DFT results

tetragonal FeSn5 (I4/mcm)
functional: PET-OMat-S (machine-learned potential)
B0: 51 GPa

GeSe2 (Pa-3)
functional: rev-vdW-DF2
B0: 44 GPa